With r2SCAN+rVV10, we obtain for a surface Hf atom (bonded to 4 O and 2 F, and to O of the adsorbate; 1.0 Å below the adsorbate-free surface's top heavy atom) beside intact adsorbed HCOOH on HfO$_2$(001) (monoclinic, fluorinated, bridging F: 7.6 nm⁻²) (coverage 0.95 × 10¹⁴ cm⁻²) (remark: one of several forms of this termination; the surface is metastable, as it has a lower form) a shortest Hf-O bond distance of 2.00 Å, a max. Hf-O bond distance of 2.25 Å, a shortest Hf-F bond distance of 2.10 Å, a max. Hf-F bond distance of 2.13 Å and a bond length between surface Hf and adsorbate O of 2.20 Å.